DFT results

substitutional Au on the Si site near the Si(001) surface covered with SiO2, 3.6 Å into the Si from interface 1 by HISS (remark: one site in one model; one charge is only metastable) => Et − Ev (-1/-2), Si 1.59 eV
a Si vacancy near the interface of HfO2 on Si(001), 1.7 Å into the Si from interface 1, the upper (001) face of Si against HfO2, at a site bonded to 4 Si by r2SCAN (remark: one site in one model; one charge is only metastable; the defect moves or rebonds away from this site; includes a wider rearrangement of the stack; not converged with the cell's size; the same calculation in HSE06 missed its lab check) => Et − Ev (+1/0), Si -0.33 eV, Et − Ev (0/-1), Si 1.29 eV
vacant O site near the junction of HfSiO4 with the (001) surface of Si, 5.6 Å into the amorphous HfSiO4 from interface 1, the upper (001) face of Si against HfSiO4, at a site bonded to 1 Hf + 1 Si by HISS (remark: one site in one model; one charge is only metastable; the same calculation in HSE06 missed its lab check) => Et − Ev (+1/0), Si -0.09 eV